Relaxed structures from a DFT study of Cl at the asymmetric 60° grain boundary (-9 3 4)/(-5 -1 20) in C11b MoSi2

They can include metastable forms and reference structures, such as a clean host or a free molecule. Learned potentials proposed many of the starting structures, and made any amorphous part.

The guest in the perfect crystal (ClMo96Si192), relaxed in r2SCAN:
289
Lattice="16.3259 0 0 6.2792 15.6866 0 -6.9071 6.6368 15.0217" pbc="T T T"
Mo 3.141 7.846 0.001
Si 8.177 1.288 0.102
Si 11.306 9.128 0.104
Mo 22.295 15.525 0.051
Si 19.458 10.45 0.212
Si 16.15 2.742 0.256
Mo 8.173 3.909 0.317
Mo 11.328 11.719 0.321
Si 16.326 5.219 0.42
Si 19.441 13.004 0.421
Si 8.172 6.522 0.527
Si 11.381 14.296 0.543
Mo 16.32 7.797 0.629
Mo 19.411 15.649 0.64
Si 5.074 1.244 0.732
Si 8.166 9.081 0.732
Si 13.152 2.574 0.846
Si 16.324 10.404 0.839
Mo 8.165 11.675 0.944
Mo 5.069 3.885 0.954
Si 16.325 12.972 1.045
Si 13.153 5.155 1.053
Si 8.158 14.256 1.122
Si 5.038 6.476 1.153
Mo 13.182 7.751 1.258
Mo 16.316 15.587 1.259
Si 5.022 9.027 1.359
Si 10.046 2.519 1.468
Si 13.193 10.351 1.466
Mo 1.887 3.809 1.582
Mo 5.003 11.616 1.583
Si 10.047 5.091 1.675
Si 13.209 12.913 1.676
Si 1.885 6.424 1.783
Si 4.96 14.193 1.824
Si 1.987 1.365 1.881
Mo 10.049 7.698 1.886
Mo 13.202 15.536 1.891
Si 15.025 1.141 2.004
Si 18.207 8.979 1.986
Si 6.939 2.472 2.092
Si 10.049 10.304 2.087
Mo 15.032 3.783 2.223
Mo 18.201 11.583 2.199
Si 6.935 5.052 2.306
Si 10.055 12.862 2.288
Si 15.058 6.375 2.411
Si 18.2 14.2 2.41
Mo 6.914 7.65 2.513
Mo 10.064 15.492 2.492
Si 15.07 8.932 2.612
Si 18.196 16.774 2.614
Si 3.903 2.474 2.736
Si 6.907 10.253 2.714
Mo 11.921 3.708 2.829
Mo 15.074 11.537 2.824
Si 3.773 5.006 2.928
Si 6.899 12.811 2.917
Si 11.924 6.321 3.037
Si 15.078 14.152 3.033
Mo 3.769 7.596 3.136
Mo 6.887 15.441 3.125
Si 11.93 8.883 3.239
Si 15.08 16.724 3.242
Si 3.763 10.199 3.347
Si 0.511 2.419 3.411
Mo 11.934 11.491 3.448
Mo 8.797 3.655 3.453
Si 0.626 4.955 3.555
Si 3.75 12.761 3.562
Si 8.798 6.269 3.662
Si 11.952 14.096 3.661
Mo 0.627 7.546 3.761
Mo 3.756 15.385 3.773
Si 8.794 8.833 3.865
Si 11.955 16.666 3.867
Si 13.786 2.32 3.982
Si 16.953 10.155 3.971
Mo 5.673 3.612 4.081
Mo 8.792 11.444 4.07
Si 13.793 4.9 4.193
Si 16.953 12.723 4.177
Si 5.66 6.219 4.285
Si 8.79 14.049 4.269
Mo 13.81 7.502 4.391
Mo 16.953 15.339 4.389
Si 5.653 8.78 4.489
Si 8.799 16.618 4.518
Si 10.673 2.268 4.601
Si 13.816 10.109 4.596
Mo 2.512 3.549 4.692
Mo 5.65 11.389 4.7
Si 10.674 4.839 4.809
Si 13.82 12.674 4.801
Si 2.514 6.164 4.91
Si 5.636 13.994 4.919
Mo 10.675 7.45 5.019
Mo 13.819 15.289 5.013
Si 2.512 8.729 5.115
Si 5.633 16.564 5.126
Si 10.676 10.06 5.221
Si 13.824 17.905 5.225
Mo -0.643 3.51 5.337
Mo 2.508 11.336 5.326
Si 7.549 4.792 5.437
Si 10.675 12.626 5.422
Si -0.632 6.118 5.536
Si 2.506 13.951 5.538
Mo 7.539 7.399 5.643
Mo 10.677 15.241 5.623
Si 15.699 8.682 5.737
Si 18.83 16.523 5.748
Si 7.535 10.009 5.846
Si 10.684 17.856 5.848
Mo 15.699 11.292 5.948
Mo 12.553 3.453 5.957
Si 7.534 12.575 6.047
Si 4.397 4.736 6.052
Si 12.556 6.067 6.165
Si 15.701 13.905 6.158
Mo 7.53 15.189 6.249
Mo 4.396 7.345 6.261
Si 12.559 8.634 6.366
Si 15.7 16.475 6.368
Si 4.395 9.956 6.471
Si 7.532 17.803 6.472
Mo 9.421 3.403 6.581
Mo 12.56 11.245 6.574
Si 1.258 4.684 6.674
Si 4.391 12.522 6.678
Si 9.422 6.016 6.792
Si 12.561 13.855 6.783
Mo 1.257 7.294 6.884
Mo 4.392 15.136 6.888
Si 9.419 8.583 6.993
Si 12.562 16.423 6.989
Si 1.256 9.907 7.094
Si 4.39 17.75 7.101
Mo 6.281 3.35 7.198
Mo 9.419 11.193 7.199
Si -1.89 4.636 7.311
Si 1.256 12.476 7.3
Si 6.278 5.961 7.409
Si 9.418 13.805 7.403
Mo 14.443 7.247 7.512
Mo 17.581 15.09 7.512
Si 6.277 8.53 7.615
Si 9.419 16.371 7.611
Si 14.448 9.862 7.716
Si 17.581 17.702 7.727
Mo 6.278 11.142 7.824
Mo 9.419 18.982 7.818
Si 11.301 4.583 7.937
Si 14.451 12.435 7.916
Si 3.139 5.909 8.031
Si 6.277 13.752 8.033
Mo 14.444 15.041 8.135
Mo 11.307 7.198 8.151
Si 3.138 8.478 8.236
Si 6.277 16.319 8.237
Si 11.307 9.815 8.343
Si 14.442 17.651 8.349
Mo 3.138 11.092 8.447
Mo 6.281 18.93 8.442
Si 8.163 4.532 8.559
Si 11.301 12.38 8.55
Si 0.006 5.859 8.652
Si 3.136 13.705 8.658
Mo 8.161 7.146 8.776
Mo 11.301 14.988 8.756
Si 0.007 8.43 8.857
Si 3.137 16.271 8.867
Si 8.155 9.764 8.969
Si 11.301 17.598 8.969
Mo 0.004 11.045 9.069
Mo 3.14 18.883 9.076
Si 5.019 4.477 9.174
Si 8.162 12.329 9.175
Si -3.126 5.805 9.276
Si 0.003 13.659 9.281
Mo 5.019 7.093 9.384
Mo 8.162 14.936 9.38
Si 13.204 8.375 9.479
Si 16.326 16.224 9.491
Si 5.014 9.709 9.594
Si 8.163 17.545 9.591
Mo 13.2 11.006 9.687
Mo 16.326 18.836 9.706
Si 1.885 4.427 9.798
Si 5.01 12.282 9.796
Si 10.047 5.755 9.924
Si 13.19 13.611 9.905
Mo 1.884 7.043 10.008
Mo 5.022 14.887 10.009
Si 10.039 8.331 10.087
Si 13.186 16.172 10.114
Si 1.885 9.658 10.218
Si 5.028 17.49 10.217
Mo 10.047 10.942 10.33
Mo 13.182 18.781 10.324
Si 1.884 12.229 10.425
Si 5.041 20.055 10.415
Si 6.886 5.701 10.53
Si 10.044 13.557 10.53
Mo -1.245 6.992 10.625
Mo 1.884 14.837 10.635
Si 6.883 8.272 10.736
Si 10.044 16.119 10.737
Si -1.228 9.613 10.837
Mo 6.887 10.903 10.944
Si 1.885 17.443 10.853
Mo 10.042 18.726 10.944
Si -1.235 12.194 11.04
Si 1.892 20.002 11.062
Si 3.76 5.655 11.156
Si 6.9 13.509 11.158
Mo -4.376 6.945 11.275
Mo 15.072 14.79 11.259
Si 3.758 8.227 11.362
Si 12.046 9.622 11.416
Si 6.908 16.068 11.364
Si 15.069 17.393 11.478
Mo 3.762 10.844 11.573
Mo 6.915 18.675 11.568
Si 11.932 12.147 11.677
Si 15.062 19.951 11.689
Si 0.637 5.604 11.781
Si 3.762 13.457 11.784
Mo 8.774 6.893 11.908
Mo 11.928 14.737 11.886
Si 0.642 8.177 11.99
Si 3.77 16.016 11.991
Si 8.657 9.566 12.091
Si 11.922 17.339 12.096
Mo 0.637 10.798 12.198
Mo 3.788 18.609 12.185
Si 8.785 12.096 12.305
Si 11.907 19.902 12.299
Si -2.449 5.505 12.359
Si 0.635 13.41 12.41
Mo 5.636 6.839 12.506
Mo 8.789 14.685 12.513
Si -2.467 8.134 12.602
Si 0.629 15.969 12.62
Si 5.62 9.461 12.727
Si 8.789 17.292 12.723
Si 10.573 8.334 12.763
Mo -2.475 10.777 12.807
Mo 0.627 18.565 12.827
Si 5.625 12.041 12.928
Si 8.791 19.86 12.93
Si -2.5 13.365 13.035
Mo 2.521 6.789 13.138
Mo 5.649 14.637 13.14
Si 0.633 21.141 13.064
Si 13.811 15.916 13.245
Si 2.513 9.408 13.351
Mo 10.671 10.7 13.443
Si 5.659 17.239 13.35
Mo 13.788 18.507 13.446
Si 2.513 11.979 13.558
Si 5.675 19.794 13.553
Si 13.735 21.087 13.639
Si 10.672 13.313 13.662
Mo -0.573 6.753 13.76
Mo 2.513 14.585 13.769
Si 7.485 8.032 13.873
Si 10.67 15.868 13.871
Si -0.593 9.363 13.974
Si 2.521 17.188 13.978
Mo 7.49 10.674 14.076
Mo 10.665 18.471 14.08
Si -0.595 11.944 14.182
Si 2.543 19.732 14.178
Mo -3.458 6.538 14.322
Si 7.521 13.264 14.293
Si 10.664 21.088 14.291
Mo -0.622 14.537 14.396
Si 4.381 7.975 14.503
Si 7.535 15.818 14.499
Si -3.591 9.434 14.582
Si -0.635 17.138 14.608
Mo 4.385 10.596 14.71
Mo 7.543 18.422 14.71
Cl -5.338 7.547 14.784
Si -3.769 11.906 14.816
Si -0.659 19.68 14.817
Si 4.388 13.208 14.92
Si 7.545 21.038 14.92

The guest in the perfect crystal (ClMo96Si192), relaxed in r2SCAN:
289
Lattice="16.3259 0 0 6.2792 15.6866 0 -6.9071 6.6368 15.0217" pbc="T T T"
Mo 3.139 7.837 0.002
Si 8.18 1.293 0.116
Si 11.306 9.131 0.111
Si 19.456 10.449 0.224
Si 16.287 2.587 0.251
Mo 8.174 3.909 0.325
Mo 11.327 11.73 0.329
Mo 22.31 15.666 0.264
Si 16.326 5.164 0.425
Si 19.447 13.021 0.427
Si 8.168 6.522 0.531
Mo 16.327 7.784 0.628
Si 11.414 14.304 0.597
Mo 19.403 15.637 0.646
Si 8.164 9.089 0.738
Si 5.135 1.276 0.81
Si 13.169 2.566 0.847
Si 16.328 10.398 0.843
Mo 5.048 3.86 0.956
Mo 8.167 11.694 0.958
Si 13.177 5.136 1.057
Si 16.33 12.97 1.053
Si 5.029 6.464 1.154
Si 8.177 14.29 1.215
Mo 13.188 7.744 1.259
Mo 16.322 15.588 1.268
Si 1.898 1.187 1.421
Si 5.022 9.026 1.362
Si 10.05 2.52 1.474
Si 13.196 10.348 1.471
Mo 1.889 3.792 1.58
Mo 5.008 11.627 1.588
Si 10.048 5.09 1.677
Si 13.223 12.91 1.693
Si 1.887 6.4 1.778
Mo 10.048 7.7 1.885
Si 4.951 14.199 1.884
Mo 13.227 15.536 1.914
Si 18.21 8.968 1.986
Si 14.998 1.17 2.096
Si 6.943 2.477 2.115
Si 10.05 10.309 2.096
Mo 15.056 3.756 2.214
Mo 18.205 11.581 2.205
Si 6.915 5.043 2.304
Si 10.059 12.871 2.312
Si 15.071 6.359 2.403
Si 18.199 14.196 2.419
Mo 6.909 7.648 2.51
Si 15.076 8.922 2.61
Mo 10.073 15.483 2.551
Si 18.199 16.777 2.626
Si 3.78 2.414 2.73
Si 6.907 10.258 2.722
Mo 11.926 3.704 2.832
Mo 15.081 11.532 2.828
Si 3.77 4.979 2.926
Si 6.903 12.82 2.94
Si 11.93 6.316 3.032
Si 15.088 14.148 3.046
Mo 3.767 7.59 3.135
Si 11.934 8.88 3.236
Mo 6.901 15.431 3.182
Si 15.086 16.726 3.254
Si 0.626 2.362 3.356
Si 3.763 10.195 3.35
Mo 8.799 3.657 3.458
Si 0.632 4.927 3.548
Mo 11.941 11.487 3.453
Si 3.744 12.757 3.581
Si 8.793 6.267 3.658
Si 11.945 14.1 3.672
Mo 0.631 7.539 3.758
Mo 3.741 15.382 3.803
Si 8.791 8.831 3.863
Si 11.945 16.672 3.878
Si 13.793 2.322 4
Si 16.958 10.149 3.971
Mo 5.659 3.6 4.079
Mo 8.793 11.44 4.081
Si 13.814 4.887 4.178
Si 16.955 12.72 4.183
Si 5.651 6.211 4.281
Si 8.794 14.055 4.293
Mo 13.819 7.494 4.384
Mo 16.953 15.338 4.399
Si 5.648 8.776 4.487
Si 8.794 16.613 4.497
Si 10.675 2.268 4.605
Si 13.822 10.106 4.593
Mo 2.514 3.544 4.702
Mo 5.645 11.385 4.707
Si 10.677 4.837 4.803
Si 13.822 12.674 4.805
Si 2.513 6.156 4.905
Si 5.645 13.997 4.926
Mo 10.677 7.448 5.01
Mo 13.823 15.288 5.023
Si 2.511 8.722 5.113
Si 5.648 16.567 5.129
Si 10.678 10.059 5.218
Si 13.818 17.902 5.228
Mo -0.629 3.496 5.327
Mo 2.506 11.333 5.333
Si 7.534 4.784 5.427
Si 10.678 12.625 5.43
Si -0.62 6.107 5.523
Mo 7.532 7.396 5.635
Si 2.502 13.947 5.555
Si 15.706 8.678 5.728
Mo 10.682 15.234 5.65
Si 7.531 10.008 5.845
Si 18.829 16.523 5.761
Si 10.675 17.845 5.848
Mo 12.557 3.451 5.956
Si 4.392 4.727 6.05
Mo 15.703 11.291 5.95
Si 12.566 6.063 6.144
Si 7.533 12.573 6.057
Si 15.702 13.905 6.165
Mo 4.391 7.342 6.26
Si 12.568 8.633 6.348
Mo 7.533 15.182 6.276
Si 15.698 16.474 6.372
Si 4.389 9.954 6.473
Si 7.536 17.793 6.473
Mo 9.419 3.401 6.582
Mo 12.565 11.242 6.573
Si 1.256 4.677 6.674
Si 4.389 12.522 6.685
Si 9.415 6.013 6.771
Si 12.562 13.853 6.789
Mo 1.257 7.291 6.884
Mo 4.392 15.134 6.899
Si 9.415 8.581 6.976
Si 12.56 16.419 6.996
Si 1.255 9.904 7.098
Si 4.405 17.741 7.091
Mo 6.274 3.344 7.201
Mo 9.419 11.188 7.203
Si -1.869 4.627 7.29
Si 1.254 12.476 7.309
Si 6.264 5.958 7.397
Si 9.418 13.801 7.412
Mo -1.869 7.245 7.496
Mo 1.253 15.09 7.523
Si 6.263 8.53 7.603
Si 9.415 16.364 7.618
Si 14.458 9.864 7.708
Si 17.577 17.699 7.73
Mo 6.271 11.141 7.826
Mo 9.415 18.977 7.825
Si 11.31 4.577 7.911
Si 14.454 12.436 7.918
Si 3.13 5.905 8.027
Si 6.277 13.751 8.042
Mo 11.31 7.197 8.117
Mo 14.445 15.039 8.144
Si 3.129 8.478 8.235
Si 6.28 16.316 8.247
Si 11.313 9.817 8.326
Si 14.442 17.647 8.351
Mo 6.284 18.928 8.449
Si 8.142 4.523 8.539
Mo 3.133 11.092 8.453
Si 11.301 12.376 8.555
Si 0.01 5.857 8.652
Mo 8.144 7.145 8.747
Si 3.133 13.705 8.669
Mo 11.301 14.981 8.769
Si 0.01 8.429 8.859
Si 3.141 16.268 8.872
Si 8.143 9.766 8.958
Si 11.285 17.586 8.966
Mo 0.005 11.045 9.076
Mo 3.157 18.872 9.055
Si 5.001 4.472 9.171
Si -3.095 5.808 9.226
Si 8.162 12.325 9.181
Si 0.001 13.657 9.293
Mo 5.002 7.092 9.379
Si 13.231 8.389 9.432
Mo 8.163 14.931 9.395
Si 16.324 16.225 9.499
Si 5.001 9.713 9.592
Si 8.162 17.541 9.601
Mo 13.205 11.007 9.68
Mo 16.324 18.84 9.708
Si 1.884 4.425 9.805
Si 10.024 5.76 9.812
Si 5.005 12.284 9.801
Si 13.192 13.606 9.914
Mo 1.883 7.042 10.013
Si 10.025 8.343 10.019
Mo 5.022 14.886 10.02
Si 13.18 16.164 10.122
Si 1.883 9.658 10.226
Si 5.035 17.49 10.228
Mo 10.046 10.932 10.329
Mo 13.158 18.767 10.313
Si 1.882 12.23 10.436
Si 5.053 20.063 10.427
Si 6.84 5.703 10.498
Si 10.046 13.545 10.54
Mo -1.24 6.993 10.629
Mo 1.882 14.844 10.649
Si 6.84 8.286 10.705
Si 10.044 16.112 10.748
Si -1.227 9.609 10.847
Mo 6.878 10.904 10.94
Si 1.882 17.443 10.861
Mo 10.041 18.724 10.954
Si 2.04 19.982 10.966
Mo 11.992 6.953 11.137
Si -1.244 12.183 11.06
Si 3.756 5.654 11.162
Si 6.901 13.503 11.167
Mo -1.253 14.792 11.272
Si 3.755 8.228 11.369
Si 12.087 9.605 11.39
Si 6.911 16.064 11.376
Si 15.072 17.391 11.485
Mo 3.76 10.845 11.581
Mo 6.915 18.675 11.581
Si 11.93 12.127 11.69
Si 14.888 19.923 11.657
Si 0.645 5.604 11.791
Mo 8.682 6.899 11.798
Si 3.765 13.457 11.796
Mo 11.929 14.726 11.896
Si 0.644 8.179 11.998
Si 3.773 16.021 12.004
Si 8.611 9.549 12.081
Si 11.919 17.335 12.108
Mo 0.635 10.797 12.208
Mo 3.787 18.621 12.198
Si 8.793 12.076 12.315
Si 11.9 19.909 12.317
Si -2.471 5.553 12.418
Si 0.632 13.408 12.423
Si 16.825 21.014 12.391
Mo 5.633 6.84 12.515
Mo 8.793 14.674 12.522
Si -2.471 8.13 12.624
Si 10.547 8.356 12.634
Si 0.63 15.976 12.635
Si 5.621 9.457 12.737
Si 8.792 17.288 12.733
Mo -2.491 10.751 12.824
Mo 0.627 18.632 12.838
Si 5.639 12.03 12.942
Si 8.792 19.859 12.94
Si -2.505 13.35 13.048
Mo 2.524 6.79 13.148
Mo 5.653 14.633 13.15
Si 13.81 15.915 13.257
Si 2.513 9.408 13.36
Si 5.667 17.241 13.364
Mo 10.675 10.636 13.453
Mo 13.792 18.517 13.457
Si 2.513 11.98 13.567
Si 5.673 19.811 13.564
Si 10.677 13.29 13.677
Si 13.777 21.135 13.684
Mo -0.561 6.742 13.762
Mo 2.513 14.593 13.775
Si 7.499 8.028 13.891
Si 10.673 15.858 13.88
Cl -5.486 6.725 13.959
Si -0.606 9.357 13.983
Si 2.518 17.213 13.994
Mo 7.513 10.647 14.083
Mo 10.67 18.469 14.089
Si -0.613 11.928 14.197
Si 2.566 19.785 14.215
Si 7.531 13.246 14.301
Si 10.662 21.087 14.304
Mo -0.626 14.542 14.4
Mo -3.39 6.68 14.527
Si 4.382 7.977 14.511
Si 7.54 15.81 14.506
Si -3.712 9.277 14.629
Si -0.629 17.16 14.62
Mo 4.39 10.593 14.716
Mo 7.547 18.42 14.719
Si -3.761 11.853 14.821
Si 4.393 13.205 14.926
Si -0.668 19.732 14.859
Si 7.552 21.036 14.93
